DFT results

Fe2 Mn1 Pt1 [I4/mmm], (100)-oriented surface, t_film = 3.6 Å by HSE06 (remark: not the ground state; doubtful: it includes the strain energy of another functional's geometry) → surface formation energy 1.51 J m⁻²